Computed values

1. WVTi2N2 [P4mm, No. 99]: hybrid DFT (HSE06) energy of formation -0.53 eV per atom
2. BiSc3SeTe5 [Cm, No. 8]: DFT (LDA) (remark: doubtful: it includes the strain energy of another functional's geometry) energy of formation -0.99 eV per atom
3. RuTa2 [P-3m1, No. 164]: hybrid DFT (HSE06) (remark: doubtful: it includes the strain energy of another functional's geometry) energy of formation -0.44 eV per atom
4. TaRb2SBr5 [I4mm, No. 107]: DFT (PBEsol) energy of formation -1.44 eV per atom
5. La2AlSi2 [Immm]: r²SCAN+D3(BJ) energy of formation -0.70 eV per atom
6. Zn2SnSiSb2P2 [P1]: PET-MAD-S 1.6 (machine-learned potential) energy of formation -0.16 eV per atom
7. SnZnCdSe4 [I-4, No. 82]: mBEEF energy of formation -0.54 eV per atom
8. ordered Zr0.5Ti0.5NiGe2 [P4mm, No. 99]: MS0 energy of formation -0.58 eV per atom
9. CaSn2As [P4/mmm]: DFT (PBEsol) energy of formation -0.45 eV per atom
10. InHf4C2Se [P-6m2, No. 187]: PBEsol+SOC (remark: doubtful: it includes the strain energy of another functional's geometry) energy of formation -1.02 eV per atom
11. BaSrBiI [R3m]: DFT (PBEsol) energy of formation -1.37 eV per atom
12. Ti2GeC [R3m, No. 160]: DFT (PBEsol) energy of formation -0.88 eV per atom